r2SCAN+SOC predicts that the BaRu2Ge2(010) surface (space group Fddd) (film 13.1 angstroms in thickness) has a N(E) within ~0.2 eV of E_F of 0.569 states/eV per atom. PBEsol gives the (100) surface of Nb3Rh7 (space group C2/m) (20.6 Å film) a N(E) within ~0.2 eV of E_F of 0.708 states/eV per atom. r2SCAN predicts that the (11-20) surface of CoPdNi2 (space group R3m) (7.7 Å film) has a N(E) within ~0.2 eV of E_F of 0.915 states/eV per atom, a spin polarization around the Fermi energy of -68.69 % and a maximum local spin moment of 2.196 Bohr magnetons. r2SCAN gives the Zr2PtPdGa2(11-20) surface (space group P-6m2) (film 8.9 angstroms in thickness) a N(E) within ~0.2 eV of E_F of 0.762 states/eV per atom. PBEsol predicts that Au8Sn (space group I4/mmm) has a N(E) within ~0.2 eV of E_F of 0.316 states/eV per atom. PBEsol predicts that the Ba2AuSi(11-20) surface (space group R3m) (film 4.4 angstroms in thickness) (remark: doubtful) has a N(E) within ~0.2 eV of E_F of 0.667 states/eV per atom. optPBE-vdW gives Ta3Pt4 (space group I4/mmm) a N(E) within ~0.2 eV of E_F of 0.487 states/eV per atom. PBEsol predicts that the Ti2MoC3(001) surface (space group Pnma) (film 9.1 angstroms in thickness) has a N(E) within ~0.2 eV of E_F of 0.390 states/eV per atom. rev-vdW-DF2 gives the ZrW2MoN2(110) surface (space group P4mm) (film 6.4 angstroms in thickness) a N(E) within ~0.2 eV of E_F of 0.697 states/eV per atom. r2SCAN gives the Ca2Ag(100) surface (space group I4/mcm) (film 14.8 angstroms in thickness) a N(E) within ~0.2 eV of E_F of 0.785 states/eV per atom. r2SCAN+rVV10 predicts that the Zr5FePt2(010) surface (space group Pbam) (film 10.3 angstroms in thickness) has a N(E) within ~0.2 eV of E_F of 0.879 states/eV per atom. HSE06 predicts that LaZrPd2Sb2 (space group P-3m1) has a N(E) within ~0.2 eV of E_F of 0.404 states/eV per atom. r2SCAN gives Nb2MoSe6 (space group C2/m) (remark: doubtful: the k-mesh, or the interpolation on it, may be too coarse) a N(E) within ~0.2 eV of E_F of 0.285 states/eV per atom. MVS gives LaCoSi3 (space group I4mm) a N(E) within ~0.2 eV of E_F of 0.356 states/eV per atom. HSE06 predicts that Ti3Nb2C4 (space group C2/m) has a N(E) within ~0.2 eV of E_F of 0.264 states/eV per atom. r2SCAN+D3(BJ)-ATM predicts that the TiAu2(101) surface (space group I4/mmm) (film 12.7 angstroms in thickness) has a N(E) within ~0.2 eV of E_F of 0.580 states/eV per atom, a spin polarization around the Fermi energy of 19.73 % and a maximum local spin moment of 0.658 Bohr magnetons.